Formula & Space group & Theory & Remark & DOS within ~0.2 eV of EF [states/eV per atom] \\
\hline
ZrSSe & R3m & PBE+D3(BJ) & doubtful & 0.153 \\